Simulation summary

r2SCAN+rVV10 run on Sn adatom on a free-standing 1T-TiS2 monolayer with a nearest-neighbour S divacancy across the layer, one vacancy in the top and one in the bottom face, at its deepest site (remark: the spin state depends on the k-mesh) finished: m_Hirshfeld(Sn) = 0.04 μ_B, net spin moment = 3.99 μ_B